Computed values

r2SCAN run on Ag2Zn2Ga7 in C2/c finished: D(EF) = 0.29 per eV per atom
r2SCAN shifted to the HSE06 gap run on Na3AlS3 in P21/c finished: refractive index extrapolated to infinite wavelength = 1.91, ion-clamped dielectric constant = 3.66, 589 nm refractive index = 1.97, long-wavelength birefringence = 0.018, Δn at 589 nm = 0.021, constringence = 23